DFT results

Crystal & Symmetry & System & Functional & Remark & Result \\
\hline
monoclinic ordered Ba$_{0.5}$Ca$_{0.5}$IrO$_4$ & C2, #5 & - & r²SCAN & - & N(E) within ~0.4 eV of E$_F$ 0.432 states/eV per atom; near-E$_F$ spin polarization 67.54 %; highest spin moment of any atom 0.551 Bohr magnetons \\
P & Pa-3 & at 6 GPa & r2SCAN+D3(BJ) & doubtful & N(E) within ~0.4 eV of E$_F$ 0.303 states/eV per atom \\
orthorhombic W$_3$TiS$_6$Te$_2$ & Imm2, #44 & - & rev-vdW-DF2 & - & N(E) within ~0.4 eV of E$_F$ 0.381 states/eV per atom \\
HgScAu & P-62m & - & LAK & - & N(E) within ~0.4 eV of E$_F$ 0.633 states/eV per atom \\